We ran HSE06 on the Pb$_{\mathrm{In}}$ defect (10-fold site) in NiIn$_{5}$ [#140] (substituted fraction x = 1/20) (remark: doubtful) and found that its DOS near E$_{F}$ (about ±0.4 eV) is 0.273 states/eV per atom.

When MnPt$_{2}$Ag [#10] is calculated with r²SCAN+rVV10, the DOS near E$_{F}$ (about ±0.4 eV) is 0.473 states/eV per atom and the largest local spin magnetic moment μ$_{spin}$ is 4.078 μB.

We ran r²SCAN+rVV10 on CuMnBr$_{6}$ [#12] and found that its DOS near E$_{F}$ (about ±0.4 eV) is 0.367 states/eV per atom, its spin polarization near E$_{F}$ is -0.88 % and its largest local spin magnetic moment μ$_{spin}$ is 3.188 μB.

When Nb substituting for Zr (11-fold site) in Zr6AuBi2 [P31m] (1 in 18) is calculated with HSE06, the DOS near E$_{F}$ (about ±0.4 eV) is 0.492 states/eV per atom.

When Mg$_{2}$Pt$_{3}$Pd$_{8}$ [#2] is calculated with GGA-PBEsol, the DOS near E$_{F}$ (about ±0.4 eV) is 1.075 states/eV per atom, the G$_{Hill}$ is 65.10 GPa, the VRH Young's modulus is 175.0 GPa, the Poisson's ratio from the Hill-averaged bulk and shear moduli is 0.344, the polycrystalline longitudinal sound velocity is 4.625 km s⁻¹ and the transverse acoustic velocity v$_{T}$ in polycrystalline form is 2.256 km s⁻¹.

We ran MS0 on delta-WN [P-6m2] and found that its DOS near E$_{F}$ (about ±0.4 eV) is 0.500 states/eV per atom.

When Ni substituting for Pd (4-fold site) in ZrPd6Si4 [P-6m2] (1 in 18) is calculated with r²SCAN, the DOS near E$_{F}$ (about ±0.4 eV) is 0.382 states/eV per atom.

We ran HSE06 on the neutral V$_{\mathrm{Ru}}$ defect (11-fold site) in YRu$_{6}$P$_{4}$ [#187] (simulation box of 33 atoms) and found that its DOS near E$_{F}$ (about ±0.4 eV) is 0.342 states/eV per atom.

We ran HSE06 on the Ge$_{\mathrm{In}}$ defect (9-fold site) in Y$_{3}$PtIn$_{5}$ [#157] (substituted fraction x = 1/15) and found that its DOS near E$_{F}$ (about ±0.4 eV) is 0.257 states/eV per atom.

When BaSrCaFeO$_{6}$ [#216] is calculated with r²SCAN, the DOS near E$_{F}$ (about ±0.4 eV) is 0.372 states/eV per atom, the spin polarization near E$_{F}$ is -85.76 % and the largest local spin magnetic moment μ$_{spin}$ is 2.395 μB.

We ran GGA-PBEsol on Ba3LaAg4 [P4/mmm] and found that its DOS near E$_{F}$ (about ±0.4 eV) is 0.842 states/eV per atom.

When the Ge$_{\mathrm{Ni}}$ defect in tetrataenite (NiFe) (25% Ge doping) is calculated with TM, the DOS near E$_{F}$ (about ±0.4 eV) is 0.737 states/eV per atom, the spin polarization near E$_{F}$ is -44.26 %, the net magnetic moment of the simulation cell (spin only) is 11.92 μB and the largest local spin magnetic moment μ$_{spin}$ is 2.571 μB.

When TiNiP [#62] is calculated with AM05, the DOS near E$_{F}$ (about ±0.4 eV) is 0.673 states/eV per atom.

When a neutral Mg vacancy (next to 12 Mg) in Mg14CuAl [P-6m2] (48-atom cell) is calculated with MS0, the DOS near E$_{F}$ (about ±0.4 eV) is 0.328 states/eV per atom.

We ran HSE06 on the Ba$_{\mathrm{Cs}}$ defect in CsKPt$_{2}$O$_{4}$ [#6] (substituted fraction x = 1/4) (remark: doubtful: the cells may differ in a second way, such as a distortion that only some of them made, so their differences needn't come from the stated change) and found that its DOS near E$_{F}$ (about ±0.4 eV) is 0.287 states/eV per atom.

We ran HSE06 on the Zn$_{\mathrm{Mg}}$ defect in Ba$_{2}$MgAu [#160] (substituted fraction x = 1/7) and found that its DOS near E$_{F}$ (about ±0.4 eV) is 0.798 states/eV per atom.

We ran HSE06 on NiAg$_{2}$CuO$_{4}$ [#10] and found that its DOS near E$_{F}$ (about ±0.4 eV) is 0.025 states/eV per atom, its spin polarization near E$_{F}$ is 4.08 % and its largest local spin magnetic moment μ$_{spin}$ is 1.055 μB.

We ran r²SCAN on the Co$_{\mathrm{Ni}}$ defect (next to 3 Ni, 6 Ru and 5 Si) in RuNiSi [#156] (substituted fraction x = 1/12) and found that its DOS near E$_{F}$ (about ±0.4 eV) is 0.573 states/eV per atom.

We ran HISS on ScAgSn [#186] and found that its DOS near E$_{F}$ (about ±0.4 eV) is 0.190 states/eV per atom.

When the Co$_{\mathrm{Pt}}$ defect in Pt$_{2}$B [#194] (substituted fraction x = 1/16) is calculated with GGA-PBEsol, the DOS near E$_{F}$ (about ±0.4 eV) is 0.538 states/eV per atom, the spin polarization near E$_{F}$ is -9.54 % and the largest local spin magnetic moment μ$_{spin}$ is 1.068 μB.

When Mg3RhAg2 [P-3m1] is calculated with TM, the DOS near E$_{F}$ (about ±0.4 eV) is 0.331 states/eV per atom.

When Cl substituting for B in AlB2-type YB2 [P6/mmm] (1 in 16) is calculated with LDA, the DOS near E$_{F}$ (about ±0.4 eV) is 0.280 states/eV per atom.

We ran BEEF-vdW on the Au$_{\mathrm{Mo}}$ defect in molybdenum hemicarbide (Mo$_{2}$C) [#162] (16.7% Au doping) and found that its DOS near E$_{F}$ (about ±0.4 eV) is 0.532 states/eV per atom.

We ran r²SCAN on Au$_{3}$Ag [#194] (remark: doubtful) and found that its DOS near E$_{F}$ (about ±0.4 eV) is 0.223 states/eV per atom.

When the P$_{\mathrm{Ge}}$ defect in Ca$_{2}$GaGeAs [#11] (substituted fraction x = 1/6) is calculated with GGA-PBEsol (remark: doubtful: it relaxed to a cell whose proportions differ from the given one's by over 8%), the DOS near E$_{F}$ (about ±0.4 eV) is 0.223 states/eV per atom.

When quadruple perovskite SrFe$_{4}$Cu$_{3}$O$_{12}$ [#204] is calculated with r²SCAN (remark: doubtful), the DOS near E$_{F}$ (about ±0.4 eV) is 0.239 states/eV per atom, the spin polarization near E$_{F}$ is 13.17 % and the largest local spin magnetic moment μ$_{spin}$ is 3.270 μB.

When YURh$_{4}$B$_{4}$C$_{2}$ [#65] is calculated with HSE12, the DOS near E$_{F}$ (about ±0.4 eV) is 0.161 states/eV per atom, the spin polarization near E$_{F}$ is 8.44 % and the largest local spin magnetic moment μ$_{spin}$ is 1.832 μB.

We ran GGA-PBEsol on the Mn$_{\mathrm{Ni}}$ defect in MoNiAl$_{10}$ [#148] (substituted fraction x = 1/4) and found that its DOS near E$_{F}$ (about ±0.4 eV) is 0.469 states/eV per atom.

When the Li$_{\mathrm{Au}}$ defect (next to 9 Au and 3 Cu) in Au$_{5}$Cu [#189] (substituted fraction x = 1/30) is calculated with GGA-PBEsol (remark: doubtful: the average over energy may be far from the value at the Fermi level itself, and can even change the other way), the DOS near E$_{F}$ (about ±0.4 eV) is 0.335 states/eV per atom.

When cubic Laves phase YCo2 [Fd-3m] is calculated with GGA-PBEsol, the DOS near E$_{F}$ (about ±0.4 eV) is 1.245 states/eV per atom, the spin polarization near E$_{F}$ is -46.69 % and the largest local spin magnetic moment μ$_{spin}$ is 1.034 μB.

We ran r²SCAN+rVV10 on the neutral V$_{\mathrm{Pt}}$ defect in Fe$_{3}$Pt [#223] (simulation box of 32 atoms) and found that its DOS near E$_{F}$ (about ±0.4 eV) is 0.601 states/eV per atom, its spin polarization near E$_{F}$ is -55.39 %, its net magnetic moment of the simulation cell (spin only) is 73.16 μB and its largest local spin magnetic moment μ$_{spin}$ is 3.063 μB.

When SrCuO2 [Cmmm] is calculated with GAM, the DOS near E$_{F}$ (about ±0.4 eV) is 0.325 states/eV per atom.